amorphous Ga-Zn mixed oxide with a molar Ga-to-Zn ratio of 1:1, O atom (neighbours Ga at 1.85 Å (which has 4 O), Zn at 2.02 Å (4 O), Zn at 2.05 Å (4 O), Zn at 2.15 Å (5 O); 2.3 Å from the defect) at interstitial H (charge 0; as H on metal; nearest metals Zn at 1.8 Å, Zn at 1.9 Å, Ga at 2.5 Å, Ga at 3.2 Å and Zn at 3.5 Å) by r2SCAN (remark: a learned potential made the glass; the structure isn't a minimum in HSE06; this form is never the stable one in HSE06) -> Fermi contact coupling A_iso of ¹⁷O -51.0 MHz, principal ¹⁷O hyperfine coupling constant of smallest magnitude -21.0 MHz, intermediate-magnitude principal component of the oxygen-17 hyperfine interaction -22.0 MHz, ¹⁷O HFC tensor principal value of greatest magnitude -111 MHz
the gas-phase reaction TeH(vinyl) → Te + C2H4 by ωB97M-V//PBE0-D3(BJ) (remark: not checked against measurements; the products need a change of spin) -> single-step enthalpy barrier at 298 K 134.5 kJ mol⁻¹, single-step Gibbs free energy barrier at 298 K and 1 bar 138 kJ mol⁻¹, single-step Gibbs free energy barrier at 500 K and 1 bar 140 kJ mol⁻¹, single-step Gibbs free energy barrier at 700 K and 1 bar 143 kJ mol⁻¹
amorphous 1:3:6 indium-gallium-zinc oxide, Ga atom (bonded to 4 O; 2.78 Å from the defect) at interstitial H (charge +1; as a hydroxyl; nearest metals Zn at 2.5 Å, Zn at 2.7 Å, In at 2.7 Å, Zn at 2.7 Å and Ga at 2.8 Å) by r2SCAN (remark: such values missed their lab check; a learned potential made the glass; includes a lasting rearrangement of the glass) -> gallium-71 quadrupolar coupling C_Q 21.6 MHz, electric-field-gradient (EFG) asymmetry η 0.84
the product complex of the gas-phase abstraction MoOCl3 + SiH3 → MoOCl2 + SiH3Cl, triplet by ωB97X-D3(BJ) -> Mo–Cl separation for the bond that undergoes scission in the reaction 2.61 angstrom, Mo-Cl Mayer bond order (bond broken by the reaction) 0.37, r(Si–Cl) for the bond made in the reaction 2.12 angstrom, Si-Cl MBO (bond formed on reaction) 0.91
W (110), bare, reaction MoCl5 → MoCl4* + Cl* at a full inhibitor layer of p-toluidine (bound by toluidine → C7H8N* + ½ H2; 2.0 per nm²), less one molecule per cell,, supercell area 1.48 nm², p_gas = 10 Pa by transition-state theory on optB88-vdW//r²SCAN+rVV10 (remark: not checked against measurements; from a constrained structure, not a true saddle; with estimated vibrations) -> Arrhenius Ea of the reaction from the adsorbed state at 400 °C 0.20 eV, log10 of the rate constant from the adsorbed state in s⁻¹ at 400 °C 11.7, log10(r_fwd / s⁻¹) per site at 400 °C, reverse reaction neglected 4.1
gas-phase dissociative electron attachment e⁻ + nPrOH → C2H5 + CH2OH⁻, parent molecule: 1-propanol by ωB97M-V//ωB97X-D3(BJ) (remark: not checked against measurements) -> thermochemical threshold Eth(0 K) 3.83 eV
interstitially incorporated H₂ molecule in underdense amorphous InGaZnO₄ (density 5.24 g cm⁻³), sites beside voids, averaged by DD-PBE0 + transition-state theory with r²SCAN prefactors (remark: a learned potential made the glass; not checked against measurements) -> lg of the lowest-barrier H₂ hop rate in s⁻¹ at 100 °C and charge 0 -1.9, lg of the lowest-barrier H₂ hop rate in s⁻¹ at 250 °C and charge 0 1.9, lg of the lowest-barrier H₂ hop rate in s⁻¹ at 400 °C and charge 0 4.0
dissociation step *CHNC → *CH + *CN on the (111) facet of Ir by RPBE//rev-vdW-DF2 (remark: not checked against measurements) -> energy of reaction with all species adsorbed separately -0.58 eV
Nb₂F₅ [Im3̄m] by optB88-vdW//rev-vdW-DF2 (remark: has imaginary modes; open d shells are described poorly without a U; only collinear orders in a small cell were searched) -> total magnetization per formula unit 0.33 μB, max. atomic moment 0.12 μB
α-quartz SiO2 [P3221], As on Si's site, net spin 0 μB at charge +1 and 1 μB at charge 0 by DD-r²SCAN (remark: one charge is never the lowest (negative U); other motions may carry the capture; such barriers missed their lab check, and real ones can be far lower) -> electron capture barrier from Marcus theory (initial charge state +1) 0.13 eV
S-decorated O vacancy near the interface of amorphous SiO₂ on amorphous InGaZnO₄ (interface model 2), at a depth of 6.6 Å in amorphous InGaZnO₄ from interface 1 by HISS (remark: one site in one model; a nearby site is lower; a lower state of another sort isn't counted; a lower structure may be missing; not checked against measurements) -> dissociation energy for release of a free S atom, defect charge q = +2 in both initial and final states 3.84 eV, S binding energy with EF at the valence band edge of a-InGaZnO₄ (free-atom reference, positive = bound) 3.84 eV, binding energy with respect to atomic S (positive = exothermic binding) at EF = EV + Eg/2 of amorphous InGaZnO₄ 3.84 eV
gas-phase reaction BiPh3 + H2O → BiPh2(OH) + C6H6 by CCSD(T)//PBE0-D3(BJ) (remark: not checked against measurements; the barrier from the reactants' complex may be much higher) -> enthalpy of activation at 298 K (one step, relative to separated reactants) 143.7 kJ mol⁻¹
NiRhP [P6̄2m], at the r2SCAN equilibrium geometry by r²SCAN + spin-orbit coupling -> ρ₀λ product along a (constant mean free path approximation) 18.5 ×10⁻¹⁶ Ω m², (ρ₀λ)_c, constant mean free path 18.5 ×10⁻¹⁶ Ω m², ρ·λ (constant-MFP model, with ρ taken as 3/Tr σ) 18.5 ×10⁻¹⁶ Ω m²
bare (0001)-oriented ruthenium surface, O atom (bonded to C, and to Ru of the surface) of intact adsorbed acetic acid, surface coverage 0.99 nm⁻² by r²SCAN ΔSCF on r²SCAN+rVV10 geometries -> BE(O 1s) relative to the Fermi edge with single-line experimental calibration 532.27 eV
amorphous 4:1:1 indium-gallium-zinc oxide, Zn atom (neighbours O at 1.86, 1.93, 1.97 and 2.24 Å; nearest metal Zn at 2.99 Å; 4.04 Å from the defect) at interstitial H (charge 0; as H on metal; nearest metals Zn at 1.8 Å, Zn at 2.3 Å, Zn at 2.3 Å, Ga at 2.3 Å and Ga at 2.5 Å) by HSE06 on r²SCAN geometries (remark: a learned potential made the glass; the structure isn't a minimum in HSE06; the isotropic part lacks core polarization; this form is never the stable one in HSE06) -> isotropic value of the ⁶⁷Zn hyperfine A tensor -2.8 MHz, zinc-67 principal hyperfine parameter A of smallest magnitude 0.0 MHz, intermediate-magnitude principal component of the zinc-67 hyperfine interaction -3.6 MHz, largest-magnitude ⁶⁷Zn A-tensor principal component -4.8 MHz
(101̄0) 180° domain wall in wurtzite Al₀.₈₃₃Sc₀.₁₆₇N, zigzag-type IDB*, one random solid-solution snapshot, N = 216 sites by r²SCAN+rVV10 (remark: not checked against measurements) -> wall energy 208 mJ/m², mean energy barrier for one-step propagation of a planar domain wall 466 mJ/m²
AlMe2Cl adsorbed on bare tetragonal SrTiO3(001), TiO2-ended, coverage 0.83 per nm², intact by HSE06-D3//r²SCAN+rVV10 (remark: not checked against measurements; partly dissociated, with a bond stretched by over 18%; the real surface's reconstruction is left out; counts from the monomer, though the vapour can be largely dimers; at best metastable, as a reacted form is lower in r2SCAN+rVV10) -> adsorbate binding energy Eb (more negative = stronger binding) -3.14 eV
gas-phase reaction Mg(OiPr)2 → MgH(OiPr) + Me2CO by transition-state theory on r²SCAN-D4//PBE0-D3(BJ) (remark: not checked against measurements; the saddle lies below the separated products) -> base-10 logarithm of the high-pressure limiting rate constant (in s⁻¹) at 200 °C 1.6, base-10 logarithm of the high-pressure limiting rate constant (in s⁻¹) at 300 °C 3.9, base-10 logarithm of the high-pressure limiting rate constant (in s⁻¹) at 400 °C 5.4
Os₂Al₃ [I4/mmm], site-exchange disorder, long-range order parameter 0.00, where 1 is ordered and 0 random, begun with parallel moments by PBEsol (remark: the lattice partly rebuilt itself on relaxing; a cell changed shape, which a film might not allow) -> approximate relative contribution of aluminum to the PDOS at EF 6 %, approximate relative contribution of osmium to the PDOS at EF 94 %
clean GaAs(001)-β2(2×4), reaction AsH2C(CH3)3(g) → AsHC(CH3)3* + H* (dissociative adsorption; AsHC(CH3)3 goes to the Ga atom and H to the As atom) at a threefold atom at the trench's edge and the dimer atom that it bears (bare Ga and bare As), 2.55 nm² cell by transition-state theory on rev-vdW-DF2//r²SCAN+rVV10 (remark: r2SCAN+rVV10 missed its lab check on barriers) -> base-10 logarithm of the rate constant (s⁻¹) at 400 °C, with the adsorbed state as the initial state 5.8, base-10 logarithm of the rate constant (s⁻¹) at 550 °C, with the adsorbed state as the initial state 7.1, base-10 logarithm of the rate constant (s⁻¹) at 700 °C, with the adsorbed state as the initial state 8.0
amorphous In-Zn mixed oxide with a molar In-to-Zn ratio of 1:2, O atom (bonded to 1 In and 2 Zn at 1.84 to 2.05 Å), no defects, quench #1 by LAK on r²SCAN geometries (remark: such values missed their lab check; a learned potential made the glass) -> nuclear quadrupole coupling constant C_Q of ¹⁷O 4.44 MHz
Al(Me-amd)I2* → AlI₂* + Me-amd* on Al/Ir-terminated IrAl(110), Me-amd: N,N'-dimethylacetamidinate by rev-vdW-DF2 (remark: this method missed its lab check) -> energy of the activated complex relative to the reactant in the gas phase -2.31 eV
Sc-substituted wurtzite GaN (16.7% cation-site substitution), (0001) epitaxial film, 0% biaxial strain, alloy modeled by one Ga₄₀Sc₈N₄₈ SQS, polarization reversal of 48 formula units along the lowest path found without constraints by r²SCAN+rVV10 (remark: not checked against measurements) -> polarisation switching barrier 104.6 meV per formula unit
elementary step cyclo[CH(O)CHCHCHCHCH]* → cyclo[CCH(O)CHCHCHCH]* + H* on the Mo(111) surface by rev-vdW-DF2 (remark: not checked against measurements) -> energy of reaction with all species adsorbed separately -0.24 eV
the aqueous conversion of [Y(C2H5O7P2)(OH)(H2O)6]⁻ (square antiprismatic, singlet, ligand bound by 1 phosphoryl O, protonated at alcohol O and phosphoryl O) to [Y(C2H5O7P2)(OH)(H2O)5]⁻ (square antiprismatic, singlet, ligand bound by 2 phosphoryl O, protonated at alcohol O and phosphoryl O), balanced by liquid water; ligand, in any protonation state: 1-hydroxyethane-1,1-diphosphonate by ωB97M-V/SMD//B3LYP-D4 with 12 explicit outer waters and a learned potential's vibrations (remark: not checked against measurements; unsure by about 10 kJ/mol) -> Gibbs energy change under standard-state conditions at 25 °C 27.0 kJ mol⁻¹
amorphous 2:1:1 indium-gallium-zinc oxide, In atom (with a share of the trapped electrons; neighbours O at 2.07, 2.11 and 2.20 Å; nearest metal Zn at 2.63 Å; 4.41 Å from the defect) at interstitial H (charge -1; as a hydroxyl; nearest metals In at 2.5 Å, Zn at 2.6 Å, Ga at 2.6 Å, In at 2.6 Å and In at 3.0 Å) by LAK ΔSCF on r²SCAN geometries (remark: not checked against measurements; a learned potential made the glass; it may ionize in a larger cell; metals trap two of the electrons, and in HSE06 such forms are almost never as stable as charge +1; includes a lasting rearrangement of the glass; without the cell's charged background, about 0.2 eV higher per unit of positive charge) -> indium 3d core-level binding energy minus its mean value in the film without defects -0.95 eV
amorphous 3:1:2 indium-gallium-zinc oxide, O atom (bonded to 2 In, 1 Ga and 1 Zn; 2.67 Å from the defect) at an O vacancy holding two H (charge +2; as one H on metal and a hydroxyl; the missing O was bonded to 4 In; nearest metals In at 2.0 Å, In at 2.2 Å, In at 2.3 Å, In at 2.5 Å and Ga at 3.5 Å) by LAK on r²SCAN geometries (remark: such values missed their lab check; a learned potential made the glass; includes a lasting rearrangement of the glass; the sign means little, as η is near 1) -> nuclear quadrupole coupling constant C_Q of ¹⁷O -3.49 MHz
gaseous SnCl4(OMe2), name: tetrachloro(dimethyl ether)tin by ωB97M-V//ωB97X-D3(BJ) (remark: not checked against measurements) -> first vertical ionization energy 11.09 eV, IE_ad (cation made up of loosely associated fragments) 9.81 eV, vertical electron affinity (VEA) 0.99 eV, AEA (anion consists of loosely bound fragments) 2.28 eV, VDE of the anion (dissociated into weakly bound fragments) 3.50 eV
amorphous In-Zn mixed oxide with a molar In-to-Zn ratio of 1:5, Zn atom (bonded to 4 O; 3.92 Å from the defect) at an O vacancy holding two H (charge +2; as one H on metal and a hydroxyl; the missing O was bonded to 3 In; nearest metals In at 2.1 Å, In at 2.2 Å, In at 2.9 Å, Zn at 3.5 Å and In at 3.6 Å) by r2SCAN (remark: not checked against measurements; a learned potential made the glass; without the cell's charged background, about 0.2 eV higher per unit of positive charge; with the core hole its sign may differ) -> Zn 1s BE shift (initial state only) vs. mean Zn BE of the defect-free film 0.82 eV, defect-induced initial-state shift in the Zn 1s binding energy of the same atom 0.24 eV
gaseous Ir(O)H2, name: dihydridooxoiridium by binary-encounter-Bethe (BEB) theory on Hartree-Fock orbitals with an ωB97M-V threshold (remark: not checked against measurements; Hartree-Fock's electronic state may differ from DFT's) -> 70 eV total electron ionisation (EI) cross-section 7.30 Å², 100 eV total electron ionisation (EI) cross-section 7.28 Å², 200 eV total electron ionisation (EI) cross-section 6.06 Å², 500 eV total electron ionisation (EI) cross-section 3.71 Å², 1000 eV total electron ionisation (EI) cross-section 2.29 Å²
Si substituting for Al at the coincidence interface of RhAl(110) with O-terminated α-quartz SiO2(0001), substituting on the most open Al site, one solute atom per 1.25 nm², matched at 10:6 surface cells, rotated by 0°, SiO2 strained by 0.9% and -1.1% by r2SCAN (remark: not checked against measurements; an idealized interface, with no sites tried inside the SiO2; the partner has distorted) -> bulk-to-segregation-site energy difference for the solute, substitutional in bulk RhAl as reference (negative = exothermic segregation) -0.65 eV
Cu (111), bare, HfCl4 adsorbed on a full inhibitor layer of acetylacetone (enol) (bound by Hacac → C5H7O2* + ½ H2; 2.7 per nm²), 1.48 nm² surface unit cell by optB88-vdW//r²SCAN+rVV10 (remark: not checked against measurements; the inhibitors move aside, over an unknown barrier) -> molecular adsorption energy, E(surface + molecule) − E(surface) − E(molecule) -1.86 eV